Calculated properties

At the r²SCAN+rVV10 level, the reaction Zr-O + H2O → Zr-OH + H-O of one molecule with one Zr-O bond in ZrSiO$_{4}$ with an amorphous structure (at one 2.12 Å bond picked as typical, with the attacked Zr bonded to 7 O, and the leaving O to 3 Zr at angles of 109° and 132° to the bond) (remark: barely checked against measurements; a learned potential made the glass; other bonds change too; probably about 0.2 eV too low, to judge by coupled cluster on molecules; the search is unsure in glasses with a metal; the attacked bond doesn't fully break; includes a lasting rearrangement of the glass) shows a transition state energy E$_{TS}$ (referenced to the free gas and pristine glass) of 0.97 eV.
According to PBEsol + Boltzmann transport with a constant mean free path, HfAuGa (P-6m2) (r2SCAN structure) (remark: not checked against measurements) has a Δρ$_{⊥}$/ρ$_{0}$ (orbital, averaged over three axes, Bλ = 100 T·nm) of 0.62 %, a Δρ$_{⊥}$/ρ$_{0}$ (orbital, averaged over three axes, Bλ = 1000 T·nm) of 36 %, an ordinary (orbital) longitudinal magnetoresistance averaged over three axes at a field–mean-free-path product of 100 T nm of 0.26 % and an ordinary (orbital) longitudinal magnetoresistance averaged over three axes at a field–mean-free-path product of 1000 T nm of 11 %.
At the r²SCAN+rVV10 with PBEsol's Born charges and ε∞ level, rutile-structured TiO$_{2}$ with Ti-site Si substitution (1 in 8 f.u.) ((110) film clamped to the lattice of MoO2, space group Cm, the ideal rutile cell's axes a ≤ b, single domain at 0 K and fixed strain) (remark: this method missed its lab check; for one orientation of the dopants; the cell is polar, so this may be a frozen ferroelectric's response; undoped rutile TiO2 comes out much too soft) shows a through-thickness large-signal dielectric constant κ for a ±1 MV/cm field swing of 66.6, a P(1 MV/cm) − P(0) along the film normal of 5.81 μC cm⁻² and an out-of-plane W$_{st}$ at 1 MV/cm of 2.87 J/cm³.
According to scalar-relativistic LDA, an isolated He⁰–Na⁰ atom pair (lowest electronic state found, classical scattering by the repulsive part of the potential, by centre-of-mass energy) (remark: not checked against measurements) has a σ$_{m}$ at 100 eV of 0.953 Å², a σ$_{m}$ at 300 eV of 0.353 Å², a σ$_{m}$ at 1000 eV of 0.111 Å² and a σ$_{m}$ at 3000 eV of 0.0312 Å².